DFT results

DFT-HSE06 run on BeGeAsP in #9 finished: lattice thermal conductivity along the most conductive direction at 300 K from the Boltzmann transport equation with HSE06 = 55.50 W m-1 K-1
DFT-HSE06 run on Cd₃BeTe₄ in #215 finished: calculated direct gap E_g^dir = 2.03 eV
DFT-HSE06 run on CsSb2S4 in P-1 (remark: relaxed again to an a axis 12% longer than its try's) finished: highest zone-centre vibrational wavenumber from HSE06, excluding the LO shift = 500 cm^-1, Raman scattering efficiency of the strongest peak in the 150–450 cm⁻¹ range (HSE06) = 1064.8 10⁻⁹ per cm and steradian, sum of HSE06 scattering efficiencies of all Raman peaks from 150 to 450 cm⁻¹ excluding longitudinal optical phonons = 2704.9 10⁻⁹ per cm and steradian, integrated intensity of the strongest Raman peak between 150 and 450 cm⁻¹ relative to the whole spectrum (HSE06) = 18 %, HSE06 frequency of the most intense Raman mode in the 150–450 cm⁻¹ range = 342 cm^-1
r²SCAN+U run on GaVO₄ in #12 finished: K_0 = 161 GPa
DFT-r2SCAN run on SrCu₂Sb₂ in #129 finished: resistivity–mean free path product = 19.5 10⁻¹⁶ Ω m², minimum ρλ over the transport axes = 14.7 10⁻¹⁶ Ω m², resistivity × electron MFP, worst axis = 54.3 10⁻¹⁶ Ω m², current spin polarisation (positive for majority spin) = 0.00 %
Boltzmann equation in the hybrid HSE06 run on SrTeO₄ in #60, temperature: 300 finished: orientationally averaged κ_ph at T = 300 K from the BTE with HSE06 force constants = 3.41 W m-1 K-1, phonon thermal conductivity κ_ph in the direction where it is lowest, from the Boltzmann equation with HSE06 at 300 K = 2.24 W m-1 K-1, max/min LTC anisotropy at 300 K (DFT-HSE06 + BTE) = 2.06, HSE06 mean relative line width of the phonon modes at 300 K from the Peierls-Boltzmann equation = 1.70 %, off-diagonal share of the lattice thermal conductivity at 300 K in an HSE06 BTE calculation = 6.00 %
DFT-r2SCAN run on LiPd₇ in #225 finished: enthalpy of formation = -0.16 eV/atom
DFT-r2SCAN run on Zn₂TaN₃ in #36 finished: maximum directional lattice thermal conductivity at 300 K from the Boltzmann transport equation with r2SCAN = 25.06 W m-1 K-1